Computed values

initially bare monoclinic HfO2(-111), then modified (O replaced by 2 Br: 0.8 per nm²), recoil ejection of Br from the surface, kick along the outward normal to the Br atom, which has 2 Br-Hf bonds to the surface and lies 0.20 Å below the highest atom, 1.31 nm² cell at 0 K
functional: PBEsol on r2SCAN geometries
remark: not checked against measurements
neutral Br removal energy at frozen geometry: 5.21 eV

Ge4Se3S in P-1, C on Se's site, an ordered alloy, on the 2i site with 3 Ge neighbours at a mean 2.57 Å
functional: r2SCAN+rVV10 with HSE06 band edges
remark: a further charge may be stable
maximum stable charge state, q_max: 0.00 e
minimum stable charge q_min: -2 e

rhombohedral Sb₂Te₃, substitutional As impurity at the Te site, 6c Wyckoff site, 3 Sb neighbors, mean distance 3.00 Å
functional: DFT-HSE06
nearest-neighbour As–Sb distance, charge state -1: 2.72 Å
off-center displacement of As (charge state -1): 0.05 Å

cubic AlIr in Pm-3m, random substitution of iridium by fluorine, mean over directions with stationary atoms, defect-to-lattice-site ratio 2.8:100, or 6% of the iridium positions
functional: LDA + Kubo-Greenwood on PBEsol geometries
remark: not checked against measurements; spin-orbit coupling, which is left out, would probably raise it; many defects may have changed form on relaxing
electrical resistivity in the T → 0 limit: 57.8 μΩ-cm
residual resistivity per unit defect concentration: 20 μΩ cm per % of sites

alpha-quartz O₂Si, oxygen divacancy, charge -1, spin 1/2, about C2 symmetry, nucleus: Si with 3 O at 1.66 to 1.68 Å and 1 Si at 2.53 Å, 2.53 Å from the atom with the most spin, mean of 2 alike
functional: DFT-HSE06
remark: the isotropic part lacks core polarization
isotropic part of the ²⁹Si hyperfine tensor: -533 MHz
²⁹Si dipolar hyperfine coupling T (A∥ = a_iso + 2T): -19.2 MHz

amorphous InGaZnO₄ (a-InGaZnO₄), O atom (bonded to 3 In and 1 Zn; 3.56 Å from the defect) at an O vacancy holding two H (charge 0; as two H on metals; the missing O was bonded to 3 In and 1 Zn; nearest metals In at 1.8 Å, Zn at 2.0 Å, In at 2.2 Å, In at 2.6 Å and Ga at 3.5 Å)
functional: HSE06 on r2SCAN geometries
remark: such values missed their lab check; a learned potential made the glass; includes a lasting rearrangement of the glass
¹⁷O quadrupolar coupling constant C_Q: -1.93 MHz

cubic InSb in F-43m, P substituting for Sb at an intrinsic stacking fault (ISF) on (111), q = 0
functional: r2SCAN (VASP)
relaxation volume far from the fault: -21.5 Å^3

otherwise H-covered Si(001)-2×1, reaction Ge2H6(g) → GeH3* + GeH3* (dissociative adsorption) at the two atoms of one dimer (bare Ge and bare Ge), 2.36 nm² cell
functional: r2SCAN+rVV10
remark: this method missed its lab check on barriers
activation energy from the adsorbed state: 0.55 eV
apparent activation energy (TS relative to the separated reactants): 0.05 eV
reverse barrier: 2.29 eV
overall reaction barrier, maximum energy rise from any state to a subsequent state: 0.55 eV

gas-phase ion-pair formation e⁻ + AlCl(NMe2) → Al(NMe2)⁺ + Cl⁻ + e⁻
functional: PBE0-D3(BJ)//ωB97X-D3(BJ)
remark: not checked against measurements
0 K thermochemical limit for the reaction: 7.61 eV

an isolated pair of neutral Na and Sn atoms, lowest electronic state found, the interaction energy over the bare nuclei's repulsion
functional: scalar-relativistic r2SCAN
remark: not checked against measurements
screening function Φ(R = 0.25 Å): 0.193
screening function Φ(R = 0.3 Å): 0.153
screening function Φ(R = 0.35 Å): 0.124
screening function Φ(R = 0.4 Å): 0.102
screening function Φ(R = 0.45 Å): 0.0825
screening function Φ(R = 0.5 Å): 0.0672

methylated silica glass (SiCOH) with three Si atoms per methyl group (simulation cell Si₃₀C₁₀O₅₅H₃₀), one NH3 molecule, most stable site in a single supercell, center 2.28 Å from the nearest unperturbed host atom, shortest guest–host distance d(N–Si) = 2.06 Å, static
functional: r2SCAN+rVV10
remark: the glass is a bond-switching model
harmonic wavenumber ν̃ of the 7th highest guest mode in a rigid glass matrix: 730 cm^-1
harmonic wavenumber ν̃ of the 8th highest guest mode in a rigid glass matrix: 700 cm^-1
harmonic wavenumber ν̃ of the 9th highest guest mode in a rigid glass matrix: 340 cm^-1
harmonic wavenumber ν̃ of the 10th highest guest mode in a rigid glass matrix: 240 cm^-1
harmonic wavenumber ν̃ of the 11th highest guest mode in a rigid glass matrix: 210 cm^-1
harmonic wavenumber ν̃ of the 12th highest guest mode in a rigid glass matrix: 180 cm^-1

Ru(0001)-(2×2)-O (0.25 ML, hcp sites), reaction RuO4 → RuO3* + O*, lateral cell area: 1.01 nm²
functional: rev-vdW-DF2//r2SCAN+rVV10
remark: r2SCAN+rVV10 missed its lab check on barriers; a lower, reacted state exists; its electronic state is in doubt
activation barrier from the adsorbed state: 0.30 eV

gas-phase reaction GaBr3(py) → GaBr3 + pyridine, py: pyridine
functional: a collision-limit estimate on ωB97M(2)//PBE0-D3(BJ)
remark: not checked against measurements
upper limit of log10 k∞ (k∞ in s⁻¹) at 200 °C: 2.2
upper limit of log10 k∞ (k∞ in s⁻¹) at 300 °C: 5.0
upper limit of log10 k∞ (k∞ in s⁻¹) at 400 °C: 6.9

monoclinic O₂Zr, interstitial Au atom, dopant-favourable growth limit, μ_Au − μ_Au(elemental) = 0 eV
functional: r2SCAN with HSE06 band edges
remark: a lower state may be missing; an unsure finite-size correction; not checked against measurements
defect formation energy ΔHD,q (q = +3, EF = EV): -1.81 eV

polar orthorhombic (Pca21) HfO2 with Sc on 6.25% of the cation sites and compensating vacancies on 1.56% of the O sites, (111) film at 0% biaxial strain, one quasi-random Hf30Sc2O63 cell, single domain, axis 1 the long one and 3 along the polarization as counted from fluorite
functional: DFT-r2SCAN
remark: not checked against measurements
d33,f (clamped film, out-of-plane): -1.47 pm/V

the gas-phase dissociative electron attachment e⁻ + Al(O)Me → AlMe + O⁻
functional: ωB97M-V//ωB97X-D3(BJ)
remark: not checked against measurements
0 K thermochemical limit for the reaction: 3.66 eV

H2 adsorbed on Si-terminated CoSi2(111) precovered with 8.1 Cl per nm², 1.12 nm² cell
functional: r2SCAN+rVV10//rev-vdW-DF2
remark: the same calculation in rev-vdW-DF2 missed its lab check on clean surfaces; the surface itself rearranges
adsorption energy E_ads (negative = bound): -0.04 eV
ΔΔE_ads vs. clean surface (positive = weaker binding): 0.01 eV

one Sn atom on suspended single-layer 1H-WS₂ with two adjacent S2 double vacancies, each an empty column
functional: RPBE on r2SCAN+rVV10 geometries
remark: the same calculation in r2SCAN+rVV10 missed its lab check; a lower state that displaces an atom of the sheet isn't counted
E_ads at the most favorable site, referenced to the isolated atom, positive for binding: 2.50 eV
energy of the lowest-energy site referenced to the adatom on the pristine sheet: -2.03 eV

WF⁻ formation by gas-phase elimination of atomic F from WF₂⁻
functional: ωB97M-V//ωB97X-D3(BJ)
remark: not checked against measurements; a ground state's spin is unsure
dissociation energy (T = 0 K): 6.20 eV

gas-phase reaction Se(SiMe3)2 + H2O → Se(SiMe3)(OH) + SiHMe3
functional: ωB97M-V//PBE0-D3(BJ)
remark: not checked against measurements; the barrier from the reactants' complex may be much higher
single-step enthalpy barrier at 298 K from separated reactants: 400.1 kJ mol⁻¹
ΔG^‡ at 298 K, 1 bar for one step, referenced to isolated reactants: 437 kJ mol⁻¹
ΔG^‡ at 500 K, 1 bar for one step, referenced to isolated reactants: 465 kJ mol⁻¹
ΔG^‡ at 700 K, 1 bar for one step, referenced to isolated reactants: 493 kJ mol⁻¹

isolated neutral S–Hf atom pair, lowest state found, E(AB) − E(A) − E(B)
functional: scalar-relativistic r2SCAN
remark: not checked against measurements
interaction energy ΔE_int at 0.6 Å: 864.6 eV
interaction energy ΔE_int at 0.7 Å: 507.4 eV
interaction energy ΔE_int at 0.8 Å: 313.1 eV

H interstitial near the interface of noncrystalline SiO₂ on noncrystalline InGaZnO₄ (model 2), amorphous InGaZnO₄ layer, 3.1 Å away from interface 1, bonded to 1 oxygen when the charge is +1 and to 1 zinc when it is -1, Fermi level at the top of the valence band of amorphous InGaZnO₄, with respect to H₂ molecules
functional: DFT-HSE06
remark: one site in one model; not checked against measurements
E_f (q = +1): -3.14 eV

β-N₄Si₃, substitutional Y impurity at the Si site, charge -2, spin 1/2, about Cs symmetry, nucleus: Si with 4 N at 1.72 to 1.73 Å, 7.39 Å from the atom with the most spin
functional: DFT-HSE06
remark: this charge is never the stable one; the isotropic part lacks core polarization
weakest principal silicon-29 hyperfine coupling: -9.58 MHz
²⁹Si principal hyperfine coupling constant (intermediate in magnitude): -9.67 MHz
²⁹Si principal hyperfine coupling constant of largest magnitude: -11.3 MHz

alpha-Ga₂O₃ in R-3c, substitutional Al impurity at the Ga site, under the most favourable growth conditions for the dopant, Δμ_Al = -3.27 eV and Δμ_Ga = -0.17 eV relative to the elemental phases
functional: r2SCAN with HSE06 band edges + a polaron self-interaction correction
remark: not checked against measurements
defect formation energy ΔHD,q (q = +1, EF = EV): -0.64 eV